First-principles data

We ran rev-vdW-DF2 on MoWSeTe3 (P-6m2, #187) and found that its volume is 24.1 Å³/atom.
We ran MACE-MPA-0 (machine-learned potential) on B8N3As4Sb (P3m1) (remark: without LO-TO splitting) and found that its top optical phonon is 941 cm-1.
When SrCrO2 (P4/mmm) (-1% biaxial strain in the (100) plane) is calculated with vdW-DF2 (remark: doubtful: the gap is so narrow that the bands may be crossed or inverted), the theoretical band gap is 0.14 eV.
We ran GGA-PBEsol on Zn4NiZr5 (P4/mmm, #123) ((001) biaxial strain, ε = +1.6%) and found that its energy relative to the unstrained cell is 2.384 meV/atom and its mean in-plane stress, positive in tension is 1.468 GPa.
We ran r²SCAN+D3(BJ) on orpiment (As2S3) (P21/c, #14) ((010) biaxial strain, ε = +1%) and found that its hole mass (harmonic mean over directions) is 1.172 m_e, its energy relative to the unstrained cell is 1.099 meV/atom and its mean in-plane stress, positive in tension is 0.817 GPa.
We ran SCAN on L12 Ru3Nb ([110] axis strained uniaxially by +2.4%) and found that its density of states within about 0.2 eV of the Fermi level is 1.105 states/eV per atom and its mean Fermi velocity is 4.710 10⁵ m/s.
When tetragonal Mo2B (I4/mcm, #140) is calculated with r²SCAN, the lattice constant a is 5.544 Å, the lattice constant c is 4.757 Å, the density is 9.209 g/cm³, the mean distance to the nearest neighbour is 2.377 Å, the shortest distance from B to its first shell of neighbours is 2.377 Å and the longest distance from B to its first shell of neighbours is 2.379 Å. Experiment gives it a = 5.543 Å (tetragonal) and a density of 9.31 g/cm³ (CuAl2 type, X-ray density).
We ran r²SCAN+D3(BJ) on CuO2 (R-3m, #166) and found that its lattice constant a is 2.903 Å, its lattice constant c is 11.93 Å, its density is 5.468 g/cm³ and its mean distance to the nearest neighbour is 1.919 Å.
We ran LDA on Zn4Hg3CdS8 (P3m1, #156) (remark: doubtful: the gap is so narrow that the bands may be inverted) and found that its mean electron mass is 0.06 m_e.
We ran r²SCAN+D3(BJ) on Ca2UP2O10 (C2/m) and found that its energy of formation is -3.04 eV/atom.
When a two-dimensional (2D) nanosheet of CrOCl (uniaxial strain ε_yy = -1%, y in-plane and ⊥ shortest lattice vector) is calculated with HSE, the ionization energy is 7.59 eV.
When RhSeBr (P3m1, #156) is calculated with BEEF-vdW (remark: without LO-TO splitting), the top optical phonon is 269 cm-1.
We ran GW (G0W0 from PBE) on GaAl2P3 (P3m1) (+0.8% uniaxial strain along [0001]) and found that its theoretical smallest direct gap is 2.924 eV.
We ran HSEsol on AlVNb2O8 (Cm) (spins ferromagnetic) and found that its net moment is 0.17 μB/atom.
We ran r²SCAN on RuPtF6 (P312, #149) and found that its energy of formation is -1.55 eV/atom.
When Re2Mo2SSe7 (Cm, #8) ([001] axis strained uniaxially by -0.8%) is calculated with r²SCAN+D3(BJ), the longest distance from S to its first shell of neighbours is 2.396 Å and the mean transverse strain is 0.211 %.